Simulation summary

When AlMe3 adsorbed on bare NiO(100) (coverage 0.73 per nm², intact) is calculated with HSE06-D3//r²SCAN+rVV10 (remark: not checked against measurements; no Hubbard U; counts from the monomer, though the vapour can be largely dimers), the adsorption energy (negative if bound) is -2.31 eV.
We ran RPBE-D3//r²SCAN+rVV10 on Ti(C5Me5)(OMe)3 adsorbed on α-cristobalite SiO2(101) with 4.9 single silanols per nm² (coverage 0.61 per nm², intact) (remark: the same calculation in r2SCAN+rVV10 missed its lab check) and found that its adsorption energy (negative if bound) is -1.13 eV.